Calculated properties

Pt6AuZn in P4/mmm
functional: r2SCAN
free-carrier plasma frequency: 5.52 eV
RMS Fermi velocity: 4.53 ×10⁵ m/s
figure of merit ρ_0λ: 8.14 ×10⁻¹⁶ Ω m²
min. plasma freq.: 5.51 eV
max. plasma freq.: 5.54 eV
figure of merit ρλ along the optimal transport axis: 8.11 ×10⁻¹⁶ Ω m²

MgAu8Sn2 in Immm
functional: r2SCAN
free-carrier plasma frequency: 5.55 eV
RMS Fermi velocity: 8.89 ×10⁵ m/s
figure of merit ρ_0λ: 15.0 ×10⁻¹⁶ Ω m²
min. plasma freq.: 5.06 eV
max. plasma freq.: 6.12 eV
figure of merit ρλ along the optimal transport axis: 12.8 ×10⁻¹⁶ Ω m²

η-AuSn4 in Ccce
functional: r2SCAN
free-carrier plasma frequency: 5.35 eV
RMS Fermi velocity: 7.96 ×10⁵ m/s
figure of merit ρ_0λ: 15.0 ×10⁻¹⁶ Ω m²
min. plasma freq.: 5.22 eV
max. plasma freq.: 5.55 eV
figure of merit ρλ along the optimal transport axis: 13.5 ×10⁻¹⁶ Ω m²

YNi2Al2 in I4/mmm
functional: r2SCAN
free-carrier plasma frequency: 5.04 eV
RMS Fermi velocity: 4.70 ×10⁵ m/s
figure of merit ρ_0λ: 9.84 ×10⁻¹⁶ Ω m²
min. plasma freq.: 4.54 eV
max. plasma freq.: 5.27 eV
figure of merit ρλ along the optimal transport axis: 8.72 ×10⁻¹⁶ Ω m²

FePdSi in P4/nmm
functional: r2SCAN
free-carrier plasma frequency: 2.66 eV
RMS Fermi velocity: 4.06 ×10⁵ m/s
figure of merit ρ_0λ: 34.7 ×10⁻¹⁶ Ω m²
min. plasma freq.: 2.34 eV
max. plasma freq.: 2.80 eV
figure of merit ρλ along the optimal transport axis: 30.7 ×10⁻¹⁶ Ω m²

BaPt2GaGe in I4mm
functional: r2SCAN
free-carrier plasma frequency: 5.07 eV
RMS Fermi velocity: 6.77 ×10⁵ m/s
figure of merit ρ_0λ: 14.0 ×10⁻¹⁶ Ω m²
min. plasma freq.: 4.11 eV
max. plasma freq.: 5.49 eV
figure of merit ρλ along the optimal transport axis: 11.6 ×10⁻¹⁶ Ω m²

Ni7PtSi8 in P-1
functional: r2SCAN
free-carrier plasma frequency: 4.33 eV
RMS Fermi velocity: 5.84 ×10⁵ m/s
figure of merit ρ_0λ: 16.4 ×10⁻¹⁶ Ω m²
min. plasma freq.: 3.91 eV
max. plasma freq.: 4.68 eV
figure of merit ρλ along the optimal transport axis: 15.3 ×10⁻¹⁶ Ω m²

La3TeO7 in Cmcm
functional: r2SCAN
free-carrier plasma frequency: 1.53 eV
RMS Fermi velocity: 3.71 ×10⁵ m/s
figure of merit ρ_0λ: 81.0 ×10⁻¹⁶ Ω m²
min. plasma freq.: 0.33 eV
max. plasma freq.: 2.59 eV
figure of merit ρλ along the optimal transport axis: 28.5 ×10⁻¹⁶ Ω m²